DFT results

Task: estimate the BEEF-vdW result for MoWS₂Se₂ (Cm, No. 8).
Answer: enthalpy of mixing ΔH_mix from the Cm end members MoSSe and WSSe -2.38 meV atom⁻¹